hafnium selenide (Hf3Se) (No. 63) | r²SCAN | formation energy per atom -0.64 eV/atom